Calculated properties

According to r2SCAN, the point defect V$_{\mathrm{Te}}^{0}$ (next to 3 Ti) in TiMoSe$_2$Te$_2$ (P3m1) (24-atom simulation cell, with respect to the elemental phases) (remark: doubtful: it includes the strain energy of another functional's geometry) has an energy of formation of 0.5 eV.
At the PBE level, the point defect C$_{\mathrm{i}}^{0}$ in Cu$_2$Al$_3$ (P$\bar{3}$m1) (aluminum-rich, 30 atoms/cell) shows an energy of formation of 2.1 eV.
At the PBEsol level, the point defect C$_{\mathrm{i}}^{0}$ in iridium (Ir) (27-atom simulation cell, with respect to the elemental phases) shows an energy of formation of 2.7 eV.
At the PBEsol level, the point defect V$_{\mathrm{Pd}}^{0}$ in L12 Pd$_3$Fe (palladium-rich, 32 atoms/cell) shows an energy of formation of 1.7 eV.
According to SCAN, the point defect V$_{\mathrm{Ni}}^{0}$ in PdNi (P$\bar{6}$m2) (nickel-rich, 36 atoms/cell) (remark: doubtful: it includes the strain energy of another functional's geometry) has an energy of formation of -0.4 eV.
At the PBE level, a neutral Ti vacancy in TiS2 (P-3m1) (27-atom cell, Ti-rich) (remark: doubtful: it includes the strain energy of another functional's geometry) shows an energy of formation of 6.9 eV.
According to r²SCAN+rVV10, the point defect V$_{\mathrm{Ge}}^{0}$ (site 2 of 2) in Ge$_2$InSbTe$_5$ (P3m1) (36-atom simulation cell, with respect to the elemental phases) has an energy of formation of 0.6 eV.
According to PBE+D3, the point defect V$_{\mathrm{O}}^{0}$ (next to 4 Al) in Al$_4$SnO$_8$ (C2/m) (39-atom simulation cell, with respect to the elemental phases) (remark: doubtful: it includes the strain energy of another functional's geometry) has an energy of formation of 6.7 eV.
At the PBEsol level, a neutral Ga-on-As antisite in GaAl2AsSb2 (Cm) (30-atom cell, from the pure elements) (remark: doubtful) shows an energy of formation of 1.9 eV.
At the PET-OMat-S (machine-learned potential) level, the point defect V$_{\mathrm{In}}^{0}$ (site 1 of 3) in In$_3$Al$_2$P$_3$As$_2$ (Cm) (30-atom simulation cell, with respect to the elemental phases) shows an energy of formation of 3.5 eV.
According to PBEsol, the point defect V$_{\mathrm{N}}^{0}$ (site 2 of 6) in In$_3$GaAl$_2$N$_6$ (P3m1) (36-atom simulation cell, with respect to the elemental phases) has an energy of formation of 3.7 eV.
According to revPBE, the point defect V$_{\mathrm{Si}}^{0}$ (site 3 of 5) in Ge$_3$Si$_5$ (P3m1) (silicon-rich, 32 atoms/cell) (remark: doubtful: it includes the strain energy of another functional's geometry) has an energy of formation of 2.1 eV.
At the PBE level, the point defect Te$_{\mathrm{Pt}}^{0}$ in platinum ditelluride (PtTe$_2$) (P$\bar{3}$m1) (tellurium-rich, 27 atoms/cell) (remark: doubtful: it includes the strain energy of another functional's geometry) shows an energy of formation of 1.4 eV.
According to r2SCAN, the point defect Bi$_{\mathrm{i}}^{0}$ in half-Heusler GdPtBi (24-atom simulation cell, with respect to the elemental phases) (remark: doubtful) has an energy of formation of 4.1 eV.
At the r2SCAN level, the point defect V$_{\mathrm{O}}^{0}$ (site 4 of 4) in Ti$_3$GeO$_8$ (P2/m) (48-atom simulation cell, with respect to the elemental phases) (remark: doubtful: it includes the strain energy of another functional's geometry) shows an energy of formation of 4.9 eV.
According to PBE, the point defect V$_{\mathrm{Y}}^{0}$ (16-fold site) in Y$_3$Si$_2$F (P$\bar{4}$m2) (24-atom simulation cell, with respect to the elemental phases) (remark: doubtful: it includes the strain energy of another functional's geometry) has an energy of formation of 2.3 eV.